Formula	Symmetry	System	Method	Remark	Result
acac_ad + NH₃_ad → Hacac_ad + NH₂_ad on the (111) surface of Mo	-	Hacac: acetylacetone (enol), acac: acetylacetonate	harmonic transition-state theory on optB88-vdW//rev-vdW-DF2	the same calculation in rev-vdW-DF2 missed its lab check on barriers	log10(kf/s⁻¹) at 200 °C, per site at unit coverages 1.5; log10(kf/s⁻¹) at 300 °C, per site at unit coverages 3.3; log10(kf/s⁻¹) at 400 °C, per site at unit coverages 4.5; log10 of the reverse rate constant in s⁻¹ at 300 °C, per site at unit coverages 7.5
amorphous InGaZnO₄ with a low mass density of 5.53 g cm⁻³	-	O atom (bonded to 2 In and 1 Ga; 3.76 Å from the defect) at interstitial H (charge +1; as a hydroxyl; nearest metals Ga at 2.3 Å, Ga at 2.3 Å, Zn at 2.5 Å, In at 2.9 Å and In at 3.0 Å)	HSE06 on r²SCAN geometries	such values missed their lab check; a learned potential made the glass; includes a lasting rearrangement of the glass	C_Q(¹⁷O) 5.76 MHz
β-Ga₂O₃	C2/m, monoclinic	Ga-site Re (Re_{Ga}), 4i Wyckoff site, 6 O neighbours, mean distance 2.00 Å	DD-RSH-CAM	a further charge may be stable	lowest charge state that is stable 0.00 e
diamond cubic Si	Fd-3m, cubic	interstitial Ti (Tiᵢ), M_tot = 2 μ_B at q = +2, M_tot = 3 μ_B at q = +1	HSE	this level is far from its measurements; such values missed their lab check	emission bandwidth at 0 K for electron capture by a center of charge +2 0.09 eV
baddeleyite-type HfO₂	-	Hf-site Si paired with interstitial F (Si_{Hf}–Fᵢ), charge -1, C1 symmetry, local vibrational mode: the 4th highest of 4	r²SCAN	its lab check passed, but had no case like this	harmonic vibrational frequency 911 1/cm; ω_harm (defect ²⁸Si → ³⁰Si) 906 1/cm; harmonic frequency ω with an O atom 1.63 Å away from the defect's Si labeled as ¹⁸O instead of ¹⁶O 878 1/cm
SiF₃* → SiF₂* + F* on W(110)	-	-	optB88-vdW//rev-vdW-DF2	the same calculation in rev-vdW-DF2 missed its lab check	activation energy from the adsorbed reactant 0.62 eV
a-SiO₂ slab with 4.1 surface OH per nm²	-	reaction O-H* + WF6 → O-WF5* + HF at a full inhibitor layer of bis(dimethylamino)dimethylsilane (bound by SiMe2(NMe2)2 + H* → SiC4H12N* + C2H7N; 2.1 per nm²), less one molecule per cell,, surface cell area 1.45 nm², p = 10 Pa	transition-state theory on optB88-vdW//r²SCAN+rVV10	not checked against measurements; one patch of a glass that a learned potential made; the reference layer relaxed to a lower form; the slab has a lower form; with estimated vibrations	activation energy for reaction out of the adsorbed state from the Arrhenius equation at 400 °C 1.08 eV; log10 of the surface reaction rate constant relative to the adsorbed state, k in s⁻¹, T = 400 °C 3.1; lg(k_rev/s⁻¹), T = 400 °C 10.6; log10 of the reaction probability at 400 °C -9.1
AlHCl₂* → AlCl₂* + H* on Ir(111)	-	-	harmonic transition-state theory on RPBE//rev-vdW-DF2	a bond is so stretched that an adsorbate may be little more than its pieces	lg(k_fwd/s⁻¹) at 200 °C 11.8; lg(k_fwd/s⁻¹) at 300 °C 12.1; lg(k_fwd/s⁻¹) at 400 °C 12.3
lone Rh atom on unsupported monolayer 1H-MoS₂ with one S vacancy on the upper face, under 2% in-plane biaxial tension	-	binding site reached from above the sheet	r²SCAN+rVV10	-	net Bader charge of Rh -0.12 e; site-projected moment of Rh (Hirshfeld scheme) 0.80 μB; net spin moment 1 μB; closest Rh–Mo distance 2.53 Å
amorphous gallium-zinc oxide (1:2 Ga:Zn)	-	Zn atom (bonded to 4 O at 1.94 to 2.02 Å) (the 3rd highest in coupling of 3 such), melt-quench model no. 2, without defects	HSE06 on r²SCAN geometries	such values missed their lab check; a learned potential made the glass	nuclear quadrupole coupling constant C_Q of ⁶⁷Zn -19.3 MHz
Al3Ta	I4/mmm	Ta vacancy, D022 structure	r²SCAN	-	relaxation volume in a 108-site supercell -2.2 Å3
gas-phase reaction Sc(OiPr)3 → Sc(OH)(OiPr)2 + propene	-	-	transition-state theory on ωB97M-V//PBE0-D3(BJ)	not checked against measurements	log10 of the high-pressure-limit rate constant in s⁻¹ at 200 °C -17.5; log10 of the high-pressure-limit rate constant in s⁻¹ at 300 °C -12.1; log10 of the high-pressure-limit rate constant in s⁻¹ at 400 °C -8.4
Cu2O	Pn-3m	Ba on Cu's site, with the pure elements as reservoirs	HSE	not checked against measurements	E_form (EF at midgap) -1.67 eV; stable charge state q at midgap EF 1 e; E_form at the VBM (q = +1) -2.68 eV
amorphous SiCN:H dielectric whose H atomic fraction is 39% (represented by Si₃₆N₂₂C₂₈H₅₄)	-	reaction Si-N + H2O → Si-OH + H-N of one molecule with one Si-N bond, for one representative 1.72 Å Si–N bond, attacked Si coordinated by 4 N, leaving N by 3 Si, at 120° and 127° to the breaking bond	r²SCAN on r²SCAN+rVV10 geometries	not checked against measurements; the glass is a bond-switching model	reactant complex energy with respect to the isolated molecule and the empty glass -0.22 eV
process e⁻ + P(CF₃)₃ → P(CF₃)₂ + CF₃⁻ (dissociative attachment, gas phase)	-	-	ωB97M-V//ωB97X-D3(BJ)	not checked against measurements	thermodynamic threshold (T = 0 K) 1.21 eV
process e⁻ + GeCl₃(NC₄H₈) → GeCl₃ + NC₄H₈⁻ (dissociative attachment, gas phase)	-	ligand: pyrrolidino	B2GP-PLYP-D3(BJ)//ωB97X-D3(BJ)	not checked against measurements	thermodynamic threshold (T = 0 K) 2.63 eV